{"formula": "LaSc₂O₄", "sg": "Fd-3m", "xc": "DFT-r2SCAN", "shortest Sc–O bond length [Å]": 2.17, "shortest La–O bond length [Å]": 2.29}
{"formula": "BaCu₄Al₈", "sg": "I4/mmm", "xc": "DFT-r2SCAN", "closest Cu–Cu contact distance [Å]": 2.58, "shortest Cu–Al bond length [Å]": 2.60, "closest Al–Al contact distance [Å]": 2.67, "shortest Ba–Al bond length [Å]": 3.16}